First-principles data

BEEF-vdW on rescaled rev-vdW-DF2 geometries gives As in place of one Mo atom 3.0 Å below the Mo(100) surface (remark: the same calculation in rev-vdW-DF2 missed its lab check on pure metals) a substitution energy (As taken from gaseous AsH3 minus 3/2 H2, Mo returned to solid Mo) of -0.43 eV and a segregation energy (from the like site 4.6 Å deep, negative if this site is favored) of -0.51 eV.
rev-vdW-DF2 predicts that S replacing one Rh atom at a depth of 0.5 Å in Si-terminated RhSi(011) (MnP structure) (b < a < c setting, S relaxes off-site) (remark: this method missed its lab check on pure metals; metastable, as the impurity lies lower away from the site) has a substitution energy (S taken from gaseous H2S minus H2, Rh returned to solid Rh) of 0.80 eV and a segregation energy (from the like site 3.3 Å deep, negative if this site is favored) of -1.78 eV.
BEEF-vdW on rescaled rev-vdW-DF2 geometries gives C in place of one Co atom 0.9 Å below the Co/Si-terminated CoSi(100) surface (C relaxes off the site) (remark: the same calculation in rev-vdW-DF2 missed its lab check on pure metals; the clean slab may be magnetic) a substitution energy (C taken from gaseous CH4 minus 2 H2, Co returned to ferromagnetic solid Co) of 4.09 eV.
DFT-r2SCAN predicts that substitutional Mo on the Cu site in amorphous Cu50Ta50 (site-averaged) (remark: not checked against measurements; a learned potential made the glass; only 2 sites gave a value) has a substitution energy (against bulk Mo and bulk Cu) of 0.42 eV.